Calculated properties

compound & case & method & remark & log10 of the ZPE-corrected forward rate constant in s⁻¹ at 125 °C & log10 of the ZPE-corrected forward rate constant in s⁻¹ at 400 °C & log10 of the reverse-reaction rate per second with zero-point vibrational energy correction, 125 °C & log10 of the reverse-reaction rate per second with zero-point vibrational energy correction, 400 °C \\
\hline
O vacancy near the SiO2/Si(001) interface (model 2) & 1.4 Å into the Si from interface 1, total charge 0, reaction: Si-Si + H2S → Si-SH + H-Si & RPBE + transition-state theory with a kT/h prefactor & one path at one site in one model; may include a change elsewhere in the stack; not checked against measurements & 1.2 & 6.2 & -5.5 & 2.2 \\
an O vacancy near the interface of nitrided SiO2 on the polar faces of 4H-SiC & 0.4 Å into the amorphous SiO2 from interface 1, the Si face, (0001), of 4H-SiC against nitrided SiO2, total charge 0, reaction: Si-Si + HF → Si-F + H-Si & HSE06 + transition-state theory with a kT/h prefactor & one path at one site in one model; may include a change elsewhere in the stack; not checked against measurements & 0.7 & 5.9 & -16.3 & -4.1 \\